DFT results

## beta-Si3N4, cadmium dopant on a silicon site, net spin 1 μB at charge -1 and 0 μB at charge -2
HSE06 results
remark: from an extrapolated curve; such barriers missed their lab check, and real ones can be far lower
classical hole capture barrier at charge -2 from the configuration coordinate diagram: 0.24 eV

## monoclinic HfO2, ruthenium dopant on a hafnium site, net spin 3 μB at charge +1 and 2 μB at charge 0
HISS results
remark: the host also self-traps holes; such barriers missed their lab check, and real ones can be far lower
classical hole capture barrier at charge 0 from the configuration coordinate diagram: 0.44 eV
activation barrier for capture of a hole at charge 0, Marcus model: 0.36 eV

## α-Al2O3, ruthenium interstitial defect, net spin 2 μB at charge 0 and 1 μB at charge -1
HISS results
remark: the spin is unsure; a lower electronic state was found; one charge is never the lowest (negative U); one vibration describes it poorly; such barriers missed their lab check, and real ones can be far lower
ΔE_b for electron capture, q = 0 (classical, from potential energy curves along the configuration coordinate): 0.55 eV

## ZnGaInO4 (space group P2/m), fluorine interstitial defect, with its cations ordered, net spin 1 μB at charge 0 and 0 μB at charge -1
r2SCAN results
remark: such barriers missed their lab check, and real ones can be far lower
ΔE_b for electron capture, q = 0 (classical, from potential energy curves along the configuration coordinate): 0.00 eV

## alpha-quartz SiO2, potassium interstitial defect, net spin 0 μB at charge +1 and 1 μB at charge 0
HSE06 results
remark: one charge is never the lowest (negative U); one vibration describes it poorly; from an extrapolated curve; such barriers missed their lab check, and real ones can be far lower
ΔE_b for electron capture, q = +1 (classical, from potential energy curves along the configuration coordinate): 0.77 eV
E_b (Marcus), electron capture, q = +1: 0.66 eV
activation barrier for capture of a hole at charge 0, Marcus model: 1.35 eV

## wurtzite GaN (space group P63mc), Re on Ga's site, net spin 1 μB at charge +1 and 0 μB at charge 0
r2SCAN results
remark: one charge would lose its carrier to a band; such barriers missed their lab check, and real ones can be far lower
ΔE_b for electron capture, q = +1 (classical, from potential energy curves along the configuration coordinate): 0.12 eV
E_b (Marcus), electron capture, q = +1: 0.12 eV
activation barrier for capture of a hole at charge 0, Marcus model: 2.09 eV

## beta-Ga2O3 (space group C2/m), native gallium interstitial, net spin 0 μB at charge +3 and 1 μB at charge +2
HSE06 results
remark: one charge is never the lowest (negative U); from an extrapolated curve; such barriers missed their lab check, and real ones can be far lower
ΔE_b for electron capture, q = +3 (classical, from potential energy curves along the configuration coordinate): 0.13 eV
E_b (Marcus), electron capture, q = +3: 0.15 eV

## 4H-SiC, titanium interstitial defect, net spin 0 μB at charge +4 and 1 μB at charge +3
HISS results
remark: an unsure charge correction; the carrier changes its orbital on the way; such barriers missed their lab check, and real ones can be far lower
classical hole capture barrier at charge +3 from the configuration coordinate diagram: 0.05 eV
activation barrier for capture of a hole at charge +3, Marcus model: 0.05 eV

## c-Si, complex formed by a hydrogen interstitial defect and carbon at a substitutional site, net spin 1 μB at charge 0 and 0 μB at charge -1
r2SCAN results
remark: one charge would lose its carrier to a band; from an extrapolated curve; such barriers missed their lab check, and real ones can be far lower
classical hole capture barrier at charge -1 from the configuration coordinate diagram: 1.01 eV

## wurtzite AlN (space group P63mc), mercury dopant on an aluminum site, net spin 2 μB at charge +1 and 1 μB at charge 0
r2SCAN results
remark: such barriers missed their lab check, and real ones can be far lower
classical hole capture barrier at charge 0 from the configuration coordinate diagram: 0.03 eV
activation barrier for capture of a hole at charge 0, Marcus model: 0.03 eV